r2SCAN meta-GGA gives a Se-for-O substitution in SrRu₂O₆ in P3̄1m (sublattice concentration 1/18) a lattice constant a of 5.306 Å, a lattice constant c of 5.195 Å, a mean distance from the doped site to its 2 nearest neighbours of 2.398 Å and a change in volume per atom of 3.306 %.

r2SCAN+rVV10+SOC gives Pd substituting for Pt in Ca3Pt2In3 in P31m (1 in 6) a substitution energy of 0.31 eV.

HSE06 hybrid DFT predicts that HfNi₈ (100) in I4/mmm (film 7.6 angstroms in thickness) has a computed band gap of 0.00 eV.

r2SCAN meta-GGA predicts that SrAuBi (112̄0) in P6₃mc (film 12.1 angstroms in thickness) has a work function of 3.57 eV.

BEEF-vdW predicts that WSi2C3 in P3m1 has a density of states within about 0.4 eV of the Fermi level of 0.302 states/eV per atom.

PET-OMat-S (machine-learned potential) predicts that Co3CuAl2 in P4mm has a volume of 11.8 Å³/atom.

PET-OMat-S (machine-learned potential) predicts that VNbO₄ (001) in C2/m (film 18.7 angstroms in thickness) has a surface energy of 0.65 J/m2.

r2SCAN+SOC predicts that BaCaSb in P4/nmm has an energy of formation of -1.01 eV/atom.

HSE06 hybrid DFT predicts that Ru₃Co₂Ni₂ (010) in Cm (film 6.4 angstroms in thickness) (remark: doubtful: the run may have ended in a false, metastable or unconverged electronic or spin state) has a net moment of 1.47 μB/atom.

DFT (PBEsol) predicts that a (101) film of Ti3TaMn2 (about 11 Å thick (on the ordered crystal's own axes)) has a lattice constant a of 2.961 Å, a lattice constant b of 10.13 Å, a mean distance to the nearest neighbour of 2.511 Å and a height between the outermost atoms of 10.32 Å.

HSE06 hybrid DFT predicts that a Co-for-Rh substitution (site 1 of 3) in Sc₂Ir₃Rh₃B₄ in P2/m (sublattice concentration 1/6) has a density of states within about 0.4 eV of the Fermi level of 0.259 states/eV per atom.

HSE06+D3(BJ) gives Se substituting for Te (site 1 of 3) in Sb4Te3 in R-3m (4.17% Se) a computed gap between filled and empty levels of 0.110 eV.

r2SCAN meta-GGA predicts that a thin (101̄0)-oriented layer of Y₆MnSn₂ (≈14-Å-thick layer with the outermost Sn substituted by Pb, indices in the ordered crystal's lattice basis) has a density of states within about 0.2 eV of the Fermi level of 0.679 states/eV per atom, a spin polarisation near the Fermi level of 33.50 % and a largest spin moment on one atom of 3.501 μB.

SG4 predicts that an In-for-Cu substitution in L12 AuCu₃ in Pm3̄m (4.17% In-doped) has a density of states within about 0.4 eV of the Fermi level of 0.309 states/eV per atom.

DFT (PBEsol) predicts that Ta₃Mo in P4/nmm has a density of states within about 0.4 eV of the Fermi level of 1.073 states/eV per atom.

DFT (PBEsol) predicts that W₂Mo₁₃ in P1̄ has a volume of 15.4 Å³/atom.

r2SCAN+rVV10 predicts that the (010) surface of Mg3PdAu in Cmcm (7.9 Å film) has a work function of 3.33 eV.

PET-OMAD-S (machine-learned potential) predicts that YTaAl (100) in P4/nmm (film 10.1 angstroms in thickness) has a surface energy of 1.60 J/m2.

DFT (PBEsol) predicts that Hf₃Zr₃AuSb₂ in P6̄2m has an energy of formation of -0.61 eV/atom.

PET-OMat-S+D3(BJ) (machine-learned potential) predicts that AgAlS2 in R-3m has an energy of formation of -0.81 eV/atom.

TM predicts that an Ag-for-Co substitution in TiCoSi in P6̄2m (sublattice concentration 1/9) has a density of states within about 0.4 eV of the Fermi level of 0.699 states/eV per atom.

r2SCAN+SOC gives the (100) surface of Ta8W in I4/mmm (19.6 Å film) a density of states within about 0.2 eV of the Fermi level of 0.951 states/eV per atom.

DFT (PBEsol) gives Sb substituting for Ge (site 8 of 11) in Ge11Si5 in Cm (1 in 33) a substitution energy of 0.99 eV.

rVV10+U predicts that Mo substituting for Sn in CaSnO3 in R-3 (1 in 6) (remark: doubtful: the run may have ended in a false, metastable or unconverged electronic or spin state) has a computed gap between filled and empty levels of 0.000 eV.

r2SCAN meta-GGA gives the (110) surface of Hf2VPt in P4/mmm (9.2 Å film) a surface energy of 1.65 J/m2.

r2SCAN+rVV10 predicts that MgZnTe₂ (110) in I4̄2d (film 6.7 angstroms in thickness) has an electron affinity of 3.43 eV.

HSE06 hybrid DFT gives Sc₇WSi₁₆ in P1̄ (dopants close together) (remark: doubtful: it includes the strain energy of another functional's geometry) an interaction energy of the pair (negative for attraction) of -0.054 eV.

PBEsol+D3(BJ) predicts that a P-for-Zn substitution in ZnGeO₃ in Pnma (sublattice concentration 1/8) (remark: doubtful) has a computed widest gap near the Fermi level of 0.814 eV.

vdW-DF3-opt1 gives NaHgPO₄ in Cmcm a computed gap between filled and empty levels of 1.659 eV.

DFT (PBEsol) predicts that Ga₄P₃Sb (100) in I4̄2m (film 5.6 angstroms in thickness) (remark: doubtful: the cells may differ in a second way, such as a distortion that only some of them made, so their differences needn't come from the stated change) has a work function of 4.91 eV.

HSE06 hybrid DFT predicts that KMnSbI₆ (112̄0) in P312 (film 11.3 angstroms in thickness) has an ionization energy of 6.68 eV.

HSE06 hybrid DFT predicts that a two-dimensional (2D) nanosheet of Mn₂NiO₈ in P3̄ (1-layer-thick film) has a computed band gap of 2.12 eV.